Calculated properties

Q: What does r2SCAN meta-GGA give for GaInO3 [I4/mcm]?
A: The CBM effective mass is 0.18 m_e.

Task: estimate the RPBE result for W3Hf2N5 [R-3m].
Answer: calculated VBM–CBM gap 0.00 eV

Task: estimate the DFT (PBE) result for Co4GeSi3 [R3].
Answer: formation enthalpy -0.49 eV per atom

Q: What does PBE+U give for Sn3Pb2Gd [P-421m]?
A: The lattice parameter a is 6.159 angstrom and the lattice parameter c is 13.38 angstrom.